Computed values

Within r2SCAN+rVV10, ordered Ba3SiI1.5Br0.5 in C2/m, No. 12 is found to have a mean Bader charge (Ba) of 1.28 e, a mean Bader charge (Si) of -2.11 e, a mean Bader charge (I) of -0.86 e and a mean Bader charge (Br) of -0.87 e.

Within r2SCAN, Sc8PTe4S3 in R-3m, No. 166 is found to have a mean Bader charge (Sc) of 1.58 e, a mean Bader charge (P) of -2.13 e, a mean Bader charge (Te) of -1.32 e and a mean Bader charge (S) of -1.74 e.